First-principles data

Eu5In2Sb6 (Pbam)
functional: r²SCAN+rVV10
formation energy from the elements: -1.0 eV/atom

orthorhombic TcF6
functional: r²SCAN+rVV10
formation energy from the elements: -2.2 eV/atom

Sr3YTe4 (Cmmm)
functional: r²SCAN+rVV10
formation energy from the elements: -1.9 eV/atom

Y3Mg2Zn2 (C2/m)
functional: DFT-r2SCAN
formation energy from the elements: -0.2 eV/atom

tetragonal Cs2NpF8 (I4/mmm, tetragonal)
functional: DFT-r2SCAN
formation energy from the elements: -3.2 eV/atom

cubic WFe3 (Fm-3m, cubic)
functional: DFT-r2SCAN
formation energy from the elements: 0.1 eV/atom

rhombohedral Cs3Pm3NpS8 (R-3m, rhombohedral)
functional: r²SCAN+rVV10
formation energy from the elements: -2.1 eV/atom

tetragonal Ca2Pt3AgSi4 (P-4m2, tetragonal)
functional: DFT-r2SCAN
formation energy from the elements: -0.8 eV/atom